Sn2SbGaTe5 in P3m1 by r2SCAN+rVV10 (remark: doubtful: it includes the strain energy of another functional's geometry) => formation energy per atom -0.18 eV per atom